* formation of Si(CH3)3(OOH) and SiH3(NH2) from Si(CH3)3(NHSiH3) and H2O2 in aqueous solution, undissociated molecules at 1 mol/L in pure water, no explicit solvent: ωB97M-V/C-PCM//B3LYP-D4 (remark: checked against only a few measurements) ΔG at 25 °C -30.5 kJ mol⁻¹
* formation of SiH(OH)3 and SiF3(OH) from H2O and Si(OH)3(SiF3) in aqueous solution, undissociated molecules at 1 mol/L in pure water, no explicit solvent: ωB97M-V/C-PCM//B3LYP-D4 (remark: checked against only a few measurements) ΔG at 25 °C -139.0 kJ mol⁻¹
* the aqueous reaction H3PO4 + Si(OH)3(OIn(OH)2(H2O)) → P(O)(OH)2(OIn(OH)2(H2O)) + Si(OH)4, undissociated molecules at 1 mol/L in pure water, no explicit solvent: LC-ωPBE-D3(BJ)/SMD//B3LYP-D4 (remark: checked against only a few measurements) ΔG at 25 °C -31.8 kJ mol⁻¹
* aqueous reaction HF + H12Si6 (SMILES [SiH2]1[SiH2][SiH2][SiH2][SiH2][SiH2]1) → SiH2F(SiH2SiH2SiH2SiH2SiH3), undissociated molecules at 1 mol/L in pure water, no explicit solvent: PBE0-D3(BJ)/SMD//B3LYP-D4 (remark: checked against only a few measurements; the continuum hydrates HF too weakly) ΔG at 25 °C -49.2 kJ mol⁻¹